Simulation summary

Task: estimate the transition-state theory on r2SCAN+rVV10 result for the reaction Na-O + H2 → Na-H + H-O of one molecule with one Na-O bond in a-Na2Si2O5 (for cleavage of one typical Na–O bond of length 2.23 Å, Na center bound to 5 O, departing O bound to 1 Si and 3 Na, angles at O of 97°, 97° and 134° to the bond) (remark: not checked against measurements; a learned potential made the glass; other bonds change too; the search is unsure in glasses with a metal; the attacked bond doesn't fully break; no tunnelling or back reaction).
Answer: log10 of the rate constant in s⁻¹ (once the molecule is beside the bond, 400 °C) -2.3, log10 of the rate per bond in s⁻¹ (in equilibrium with the gas at 1 bar, 400 °C) -7.4, log10 of the rate constant in s⁻¹ (once the molecule is beside the bond, 900 °C) 3.9 and log10 of the rate per bond in s⁻¹ (in equilibrium with the gas at 1 bar, 900 °C) -1.3

Task: estimate the rev-vdW-DF2 result for solid Nb2Sr(dmae)2(C2H6O)2(OEt)10 (C2H6O has SMILES CCO) (molecular crystal, space group Pbcn, 4 formula units per primitive cell, an ordered model of a disordered crystal) (remark: this method missed its lab check on differences between like compounds; this functional's sublimation energies depend on the pseudopotentials).
Answer: static sublimation energy (no vibrations) 188.6 kJ/mol, sublimation enthalpy at 298 K (estimated as the static energy minus 2RT) 183.6 kJ/mol, energy to separate the crystal into unrelaxed molecules 216.1 kJ/mol and energy change of a free molecule on relaxing from its shape in the crystal -27.5 kJ/mol

Task: estimate the rev-vdW-DF2 result for the band of the symmetric C-H stretch of CH3 bonded to In (2 modes per cell) at the reacting site after the step O-SiMe3* + InMe3 → O-InMe2* + SiMe4 (earlier: SiMe3(NMe2) binds at O-H and loses NMe2 as HNMe2) on hydroxylated α-cristobalite SiO2(101) (single silanols, 4.9 OH/nm²) (1.6 nm² supercell) (remark: such values missed their lab check in r2SCAN+rVV10; the product may have lower forms).
Answer: harmonic wavenumber (intensity-weighted mean) 2959 cm-1

Q: What does PBE0-D3(BJ)/SMD//B3LYP-D4 give for the wet-etch step in which aqueous F⁻ breaks the Nb-N bond of NbO(OH)2-NHNbO(OH)2 (a surface cluster model of surface-oxidized niobium nitride) (extra explicit waters: 3, etchant: 1 M, path: new group binds to the metal first) (remark: this method missed its lab check; the metal has fewer neighbors than in many solids, so may react far more easily than its film; the metal may hold too few waters; ωB97M-V's barriers on metals are below measured ones; forms with a further bridge, which can be much lower, were left out)?
A: The Gibbs energy barrier at 25 °C (largest rise from the reactants or any minimum reached first) is 28.6 kJ/mol and the log10 of the Eyring rate per bond in s⁻¹ (25 °C, 1 mol/L of etchant) is 7.8.

Task: estimate the RPBE result for Si dangling-bond defect of the Si_2O≡Si type near the interface of HfO2 on Si(001) (0.6 Å into the Si from interface 2, the lower (001) face of Si against HfO2, total charge 0, reaction: among the atoms of Si-F + H2O, a step that breaks Si-F, Hf-O, O-Hf, Hf-O and O-H and forms Si-O, O-Hf, O-H, Hf-F and Hf-O) (remark: one path at one site in one model; an end point may not be fully relaxed; the products have a lower arrangement; not checked against measurements).
Answer: reaction energy (final less initial state) 1.47 eV

Q: What does r²SCAN give for Li on Al's site next to Zn on Al's site in wurtzite AlN [P63mc] (in its lowest form at each charge) (remark: the pair may not be bound; not checked against measurements)?
A: The relaxation volume (charge -2, Fermi level at the valence band top) is 7.5 Å³, the relaxation volume (charge -2, Fermi level at the conduction band bottom) is -6.0 Å³, the slope of the formation energy with tensile biaxial strain in the (001) plane (charge -2, Fermi level at the valence band top) is -407 meV/%, the slope of the formation energy with tensile strain under uniaxial stress along [100] (charge -2, Fermi level at the valence band top, minimum over orientations) is -147 meV/% and the slope of the formation energy with tensile strain under uniaxial stress along [100] (charge -2, Fermi level at the valence band top, maximum over orientations) is -144 meV/%.

Q: What does transition-state theory with Eckart tunneling on PW6B95-D3(BJ)//ωB97X-D3(BJ) give for the gas-phase protolysis Ni(EtCp)2 + N2H4 → Ni(NH2NH)(EtCp) + EtCpH (EtCpH: 1-ethylcyclopentadiene) (remark: the same calculation in ωB97M-V missed its lab check on rates; needs a change of spin, so may be far slower)?
A: The log10 of the rate constant in cm³ molecule⁻¹ s⁻¹ (100 °C, triplet path, high-pressure limit) is -33.5, the log10 of the rate constant in cm³ molecule⁻¹ s⁻¹ (200 °C, triplet path, high-pressure limit) is -29.6, the log10 of the rate constant in cm³ molecule⁻¹ s⁻¹ (300 °C, triplet path, high-pressure limit) is -26.9 and the log10 of the rate constant in cm³ molecule⁻¹ s⁻¹ (400 °C, triplet path, high-pressure limit) is -25.1.

Q: What does r²SCAN give for an O atom (bonded to 2 In and 2 Ga; 2.91 Å from the defect) at an O vacancy (charge +2; the missing O was bonded to 3 Ga; nearest metals Ga at 2.2 Å, Ga at 2.6 Å, Ga at 2.6 Å, Ga at 3.1 Å and Ga at 3.2 Å) in amorphous oxide of In and Ga in the atomic ratio 1:2 (remark: such values missed their lab check; a learned potential made the glass; includes a lasting rearrangement of the glass)?
A: The quadrupole coupling C_Q of ¹⁷O is -1.54 MHz and the field-gradient asymmetry η is 0.84.

Task: estimate the rev-vdW-DF2 result for the band of the Si-O stretch of OH bonded to Mo and Si (2 modes per cell) at the reacting site after the step O-H* + MoO2Cl2 → O-MoO2Cl* + HCl on 4H-SiC(0001) with 1 ML of OH atop the surface Si atoms (1.0 nm² supercell) (remark: an idealized termination; the product may have lower forms).
Answer: harmonic wavenumber (intensity-weighted mean) 764 cm-1

Q: What does PBEsol ΔSCF on r2SCAN+rVV10 geometries give for a C atom (in C7H18NSi, which has no bond to the surface; bonded to 3 H and Si; C-Si 1.85 Å; one of 2 alike) of reacted trimethyl(pyrrolidino)silane (turned into C7H18NSi (with H from the slab, with no bond to the surface)) on TiO2(001) (anatase, hydroxylated, terminal OH at 4.7 nm⁻²) (surface coverage 0.78 nm⁻²) (remark: not checked against measurements; the real surface's full reconstruction is left out; other products may be lower)?
A: The core-level C 1s binding-energy shift (relative to C bonded to 3 H and Si in gaseous SiMe3(NC4H8)) is 0.72 eV.

Task: estimate the r2SCAN on HSE06 geometries result for a substitutional Co dopant in C (carbon) [Fd-3m, #227] (charge -2, spin 3/2, about Td symmetry, nucleus: C with 4 C at 1.54 Å, 4.62 Å from the atom with the most spin, mean of 4 alike).
Answer: net spin on the atom (in its Voronoi cell) 0.002 electrons

Q: What does ωB97M-V/SMD//B3LYP-D4 with 12 explicit outer waters and a learned potential's vibrations give for the aqueous conversion of [Hf(C5H7NO4)(OH)2(H2O)2] (pentagonal bipyramidal, singlet, ligand bound by 1 amine N and 2 carboxyl O) to [Hf(C5H8NO4)(OH)3(H2O)] (octahedral, singlet, ligand bound by 2 carboxyl O, protonated at amine N) (balanced by liquid water; ligand, in any protonation state: L-glutamate) (remark: not checked against measurements; unsure by about 10 kJ/mol)?
A: The standard Gibbs energy change at 25 °C is 25.0 kJ/mol.